First-principles data

Cd3Mg2S4Se in R3m by r2SCAN meta-GGA => lowest ω_opt(Γ) (< 0 if imaginary) 27.43 cm⁻¹
Cu5Ag in P-6m2 by DFT (PBEsol) (remark: without LO-TO splitting) => highest phonon wavenumber at q = 0 (without LO–TO splitting) 254 cm⁻¹
hexagonal Ti3Ru5 in P-6m2 by r2SCAN-L => electronic DOS in a window of about ±0.2 eV centered on the Fermi energy 1.315 states/eV per atom
rhombohedral ordered GeS0.2Se0.6Te0.2 in R3m, ε_biax = +1% in the (0001) plane by DFT (PBEsol) => total energy per atom referenced to zero strain 1.514 meV atom⁻¹, avg. in-plane stress (+ = tension) 1.090 GPa